Simulation summary

With r²SCAN, we obtain for the (110) surface of TaW2Mo (P4mm) (4.5 Å film) an electron work function of 4.56 eV.

With HSE06, we obtain for the (100) surface of Ti₅IrGa₂ (I4/mmm) (d_slab = 11.3 Å) an electron work function of 4.59 eV.